First-principles data

According to r2SCAN+rVV10, AlN2H6F3 in C2/m, monoclinic has a magnitude of CQ(N) of 2.60 MHz and a highest N NQR frequency of 2.04 MHz.
According to DFT (r2SCAN), Ta8NbMo2 in C2/m has an ε2 at 3 eV excluding the intraband (Drude) term of 18 and an ε2 at 5 eV excluding the intraband (Drude) term of 17.
At the r2SCAN shifted to the HSE06 gap level, ZnCa2O3 in Immm, orthorhombic shows a n∞ of 1.92, an ε∞ of 3.68, an index of refraction at 589 nm of 1.95, a long-wavelength refractive-index anisotropy of 0.024, an optical anisotropy Δn (589 nm) of 0.026 and a V-number of 36.
At the DFT (r2SCAN) level, GaMnTi in P63/mmc, hexagonal shows a ρλ along the worst axis of 23.5 ×10⁻¹⁶ Ω m² and a current spin polarization of 69 %.
At the r2SCAN+rVV10 shifted to the HSE06 gap level, PbBa5S6 in C2/m, monoclinic shows a n∞ of 2.26, an ε∞ of 5.09, an index of refraction at 589 nm of 2.38, a long-wavelength refractive-index anisotropy of 0.002, an optical anisotropy Δn (589 nm) of 0.002 and a V-number of 13.
According to r2SCAN+rVV10, C23H19N3S2 in C2, monoclinic has a ΔEf of 0.0 eV atom⁻¹.
At the DFT (r2SCAN) level, RhTiBaP2 in I-4m2, tetragonal shows a B0 of 80 GPa.
At the DFT (r2SCAN) level, Mg7Cu2O9 in P-1, triclinic shows a slope of Eg versus pressure of -13.2 meV/GPa, a theoretical volume deformation potential of the band gap aV of 2.08 eV, a theoretical direct-gap volume deformation potential aV of 1.80 eV, a volume scaling exponent of the magnetic moment of 0.09 and a bulk modulus −V(∂P/∂V) of 157 GPa.